| formula | symmetry | theory | incompressibility [GPa] | expt. |
|---|---|---|---|---|
| potassium barium indium bromide (KBa₂InBr₆) | R3 | DFT-PBEsol | 15 | - |
| Ce-Ag-Ga compound CeAg₂Ga | Fm3̄m | DFT-HSE06 | 72 | - |
| calcium lithium antimonide (CaLiSb) | I4/mmm | PET-OMAD-S (machine-learned potential) | 35 | - |
| MgSb2F12 | P-1 | PET-MAD-S 1.6+D3(BJ) (machine-learned potential) | 25 | - |
| Ti-Pt compound Ti₂Pt₃ | I4/mmm | PET-OMat-S (machine-learned potential) | 185 | - |
| Mg3Au2Zn | Cmmm | DFT-PBEsol | 79 | - |
| Y₂S₂Te | P3̄m1 | PET-OMat-S (machine-learned potential) | 59 | - |
| Zn₃CdO₂Se₂ | C2 | SevenNet-0 (machine-learned potential) | 72 | - |
| Ta-Au-Zn compound TaAuZn₄ | P6/mmm | SevenNet-0 (machine-learned potential) | 143 | - |
| Li4AgCl5 | R-3m | DFT-PBEsol | 37 | - |
| Ni-Cu-Ag-Al compound Ni₄CuAgAl₆ | C2/m | DFT-PBEsol | 156 | - |
| FrScO2 | I-42d | DFT-PBEsol | 51 | - |
| V6PtIn | Pm-3 | MACE-MPA-0 (machine-learned potential) | 160 | - |
| Ti-Pt compound Ti₂Pt | I4/mmm | rev-vdW-DF2 | 169 | - |
| magnesium gallium oxide (Mg₂Ga₂O₅) | R3m | MACE-MPA-0+D3(BJ) (machine-learned potential) | 157 | - |
| Sr₂Cd₄AlInSi₂ | C2 | PET-MAD-S 1.6 (machine-learned potential) | 53 | - |
| lanthanum copper arsenide (LaCuAs) | P6̄m2 | SevenNet-0 (machine-learned potential) | 83 | - |
| SrZn₂Cl₄F₂ | C2/m | DFT-PBEsol | 39 | - |
| Hf₂TiRu₃Fe₃Si₃ | Imm2 | DFT-PBEsol | 242 | - |
| In₂SbTe | P4/mmm | DFT-PBEsol | 54 | - |
| PtMo2S3Se3 | P3m1 | rVV10 | 47 | - |
| calcium tungsten oxide (CaWO₄) | I4₁/amd | DFT-PBEsol | 79 | CaWO4 (tetragonal, I41/a): bulk modulus 80.54 GPa (293 K, adiabatic, Hill average of single-crystal elastic constants) |
| cadmium zinc telluride (Cd₃Zn₂Te₅) | I4̄m2 | PET-MAD-S 1.6 (machine-learned potential) | 41 | - |
| A15 Nb₃Bi | - | DFT-PBEsol | 175 | - |
| zinc aluminum tin oxide (ZnAl₂SnO₆) | R3 | rigid-ion Morse (force field) | 205 | - |
| cobalt iridium silicide (CoIrSi₄) | R3̄m | DFT-HSE06 | 202 | - |
| Cd2Be2SeTe3 | P3m1 | PET-OMat-S (machine-learned potential) | 44 | - |
| zinc molybdenum nitride (ZnMoN₂) | P6₃/mmc | SevenNet-0 (machine-learned potential) | 359 | - |
| BaHCl₂ | P2/m | DFT-PBEsol | 34 | - |
| gold bismuth arsenide (AuBiAs) | P3m1 | DFT-PBEsol | 76 | - |
| Au-Zn compound Au₃Zn | Pm3̄m | MACE-MPA-0 (machine-learned potential) | 122 | - |
| Sr-Na-La-Ir compound Sr₂NaLaIr | P4/mmm | PET-MAD-S 1.6 (machine-learned potential) | 32 | - |